Crystal & Symmetry & Method & Result \\
\hline
Cr3Ta4 & P6/mmm, no. 191 & r2SCAN & mean Bader effective charge QB of Ta 0.26 e; mean Bader effective charge QB of Cr -0.35 e \\
Ni17LaCa & R3m, no. 160 & r2SCAN & mean Bader effective charge QB of Ca 1.37 e; mean Bader effective charge QB of La 1.48 e; mean Bader effective charge QB of Ni -0.17 e \\
Fe2Cs8O7 & P21/c, no. 14 & r2SCAN+U & mean Bader effective charge QB of Cs 0.78 e; mean Bader effective charge QB of Fe 1.68 e; mean Bader effective charge QB of O -1.38 e \\
Al9Co2Y & P6/mmm, no. 191 & r2SCAN & mean Bader effective charge QB of Y 1.60 e; mean Bader effective charge QB of Co -5.30 e; mean Bader effective charge QB of Al 1.00 e \\
V3CoO8 & Iba2, no. 45 & r2SCAN+U & mean Bader effective charge QB of Co 1.51 e; mean Bader effective charge QB of V 2.27 e; mean Bader effective charge QB of O -1.04 e \\
(C6H6O2)(C10H2N4) & P-1, no. 2 & r2SCAN+rVV10 & mean Bader effective charge QB of C 0.34 e; mean Bader effective charge QB of H 0.24 e; mean Bader effective charge QB of O -1.22 e; mean Bader effective charge QB of N -1.25 e \\
barium superoxide & C2/c, no. 15 & r2SCAN & mean Bader effective charge QB of Ba 1.66 e; mean Bader effective charge QB of O -0.42 e \\
Rh5Ni4 & I4/mmm, no. 139 & r2SCAN & mean Bader effective charge QB of Ni 0.18 e; mean Bader effective charge QB of Rh -0.15 e \\
sodium sulfite & P-3, no. 147 & r2SCAN & mean Bader effective charge QB of Na 0.89 e; mean Bader effective charge QB of S 2.58 e; mean Bader effective charge QB of O -1.45 e \\
LaAg6In6 & Immm & r2SCAN & mean Bader effective charge QB of La 1.40 e; mean Bader effective charge QB of Ag -0.33 e; mean Bader effective charge QB of In 0.09 e \\
ZnAu2MgSr & I-4m2, no. 119 & r2SCAN & mean Bader effective charge QB of Sr 1.43 e; mean Bader effective charge QB of Mg 1.52 e; mean Bader effective charge QB of Au -1.52 e; mean Bader effective charge QB of Zn 0.07 e \\
AlEr3C & Pm-3m, no. 221 & r2SCAN & mean Bader effective charge QB of Er 1.47 e; mean Bader effective charge QB of Al -2.14 e; mean Bader effective charge QB of C -2.27 e \\
Pd2Pt5B2 & P-1 & r2SCAN & mean Bader effective charge QB of Pd 0.08 e; mean Bader effective charge QB of Pt -0.29 e; mean Bader effective charge QB of B 0.65 e \\
AgGe2BO6 & C2/c, no. 15 & r2SCAN & mean Bader effective charge QB of Ag 0.71 e; mean Bader effective charge QB of Ge 2.56 e; mean Bader effective charge QB of B 2.44 e; mean Bader effective charge QB of O -1.38 e \\
Ni2RuZnC & P4/mmm & r2SCAN & mean Bader effective charge QB of Ni 0.26 e; mean Bader effective charge QB of Ru 0.12 e; mean Bader effective charge QB of Zn 0.39 e; mean Bader effective charge QB of C -1.03 e \\
wurtzite mercury selenide & - & r2SCAN+rVV10 & mean Bader effective charge QB of Hg 0.44 e; mean Bader effective charge QB of Se -0.44 e \\